{"formula": "Al2ScB2N5", "sg": "Imm2", "xc": "HSE06 hybrid DFT", "density [g/cm³]": 3.508, "mean distance to the nearest neighbour [Å]": 1.709, "lattice constant a [Å]": 2.902, "lattice constant b [Å]": 14.36, "lattice constant c [Å]": 4.329, "mean distance from the Sc site to its 4 nearest neighbours [Å]": 2.047}
{"formula": "In3AlO4", "sg": "Amm2", "xc": "HSE06 hybrid DFT", "density [g/cm³]": 5.410, "mean distance to the nearest neighbour [Å]": 2.007, "lattice constant a [Å]": 5.359, "lattice constant b [Å]": 5.353, "lattice constant c [Å]": 9.319, "mean distance from In to its 4 nearest neighbours [Å]": 2.205}
{"formula": "L12 FeNi3", "sg": "Pm-3m", "observed": "a = 3.545 Å (AuCu3 I type (L1_2))", "xc": "r2SCAN meta-GGA", "density [g/cm³]": 8.876, "mean distance to the nearest neighbour [Å]": 2.485, "lattice constant a [Å]": 3.514, "mean distance from the Fe site to its 12 nearest neighbours [Å]": 2.485}
{"formula": "AlAgNiCo", "sg": "Pmm2", "xc": "r2SCAN meta-GGA", "density [g/cm³]": 7.935, "mean distance to the nearest neighbour [Å]": 2.548, "lattice constant a [Å]": 2.755, "lattice constant b [Å]": 4.240, "lattice constant c [Å]": 4.524, "mean distance from the Al site to its 12 nearest neighbours [Å]": 2.638}
{"formula": "Zr4InB2Se", "sg": "P-6m2", "xc": "r2SCAN meta-GGA", "density [g/cm³]": 6.432, "mean distance to the nearest neighbour [Å]": 2.556, "lattice constant a [Å]": 3.522, "lattice constant c [Å]": 13.95, "mean distance from the B site to its 6 nearest neighbours [Å]": 2.408}
{"formula": "AlGa2In2As5", "sg": "Imm2", "xc": "r2SCAN meta-GGA", "density [g/cm³]": 5.136, "mean distance to the nearest neighbour [Å]": 2.491, "lattice constant a [Å]": 4.127, "lattice constant b [Å]": 20.64, "lattice constant c [Å]": 5.849, "mean distance from As to its 4 nearest neighbours [Å]": 2.532}
{"formula": "TiCu3", "sg": "Pm-3m", "xc": "r2SCAN meta-GGA", "density [g/cm³]": 7.564, "mean distance to the nearest neighbour [Å]": 2.645, "lattice constant a [Å]": 3.741, "mean distance from the Cu site to its 12 nearest neighbours [Å]": 2.645}
{"formula": "In6As5Sb", "sg": "Pmm2", "xc": "r2SCAN meta-GGA", "density [g/cm³]": 5.545, "mean distance to the nearest neighbour [Å]": 2.660, "lattice constant a [Å]": 4.371, "lattice constant b [Å]": 13.15, "lattice constant c [Å]": 6.177, "mean distance from the In site to its 4 nearest neighbours [Å]": 2.680}
{"formula": "CdPb3Te3S", "sg": "Pmmm", "xc": "r2SCAN meta-GGA", "density [g/cm³]": 7.625, "mean distance to the nearest neighbour [Å]": 3.028, "lattice constant a [Å]": 4.374, "lattice constant b [Å]": 6.448, "lattice constant c [Å]": 8.871, "mean distance from S to its 6 nearest neighbours [Å]": 3.041}
{"formula": "Cd2MgPClI2", "sg": "Pm", "xc": "r2SCAN meta-GGA", "density [g/cm³]": 4.020, "mean distance to the nearest neighbour [Å]": 2.581, "lattice constant a [Å]": 7.343, "lattice constant b [Å]": 4.339, "lattice constant c [Å]": 7.383, "β of the conventional cell [°]": 90.98}
{"formula": "Pt3Ag", "sg": "Pmmm", "xc": "r2SCAN meta-GGA", "density [g/cm³]": 18.30, "mean distance to the nearest neighbour [Å]": 2.743, "lattice constant a [Å]": 2.776, "lattice constant b [Å]": 4.061, "lattice constant c [Å]": 5.577, "mean distance from the Ag site to its 12 nearest neighbours [Å]": 2.826}
{"formula": "In4SnTe7", "sg": "P-3m1", "xc": "r²SCAN+rVV10", "density [g/cm³]": 6.493, "mean distance to the nearest neighbour [Å]": 2.952, "lattice constant a [Å]": 4.278, "lattice constant c [Å]": 23.74, "mean distance from the In site to its 6 nearest neighbours [Å]": 3.023}
{"formula": "SrCa2LaRh", "sg": "P4/mmm", "xc": "r2SCAN meta-GGA", "density [g/cm³]": 3.671, "mean distance to the nearest neighbour [Å]": 3.056, "lattice constant a [Å]": 5.824, "lattice constant c [Å]": 5.463, "mean distance from the Rh site to its 6 nearest neighbours [Å]": 2.852}
{"formula": "WV6O12", "sg": "R-3", "xc": "r2SCAN meta-GGA", "density [g/cm³]": 5.915, "mean distance to the nearest neighbour [Å]": 1.950, "lattice constant a [Å]": 8.935, "lattice constant c [Å]": 8.301, "mean distance from the V site to its 6 nearest neighbours [Å]": 2.023}
{"formula": "Pt5V3", "sg": "Amm2", "xc": "r2SCAN meta-GGA", "density [g/cm³]": 16.35, "mean distance to the nearest neighbour [Å]": 2.672, "lattice constant a [Å]": 4.418, "lattice constant b [Å]": 5.433, "lattice constant c [Å]": 9.550, "mean distance from the Pt site to its 12 nearest neighbours [Å]": 2.730}
{"formula": "CuRuMo4W2", "sg": "Pmmm", "xc": "r2SCAN meta-GGA", "density [g/cm³]": 12.66, "mean distance to the nearest neighbour [Å]": 2.531, "lattice constant a [Å]": 4.899, "lattice constant b [Å]": 4.915, "lattice constant c [Å]": 4.989, "mean distance from the Cu site to its 12 nearest neighbours [Å]": 2.757}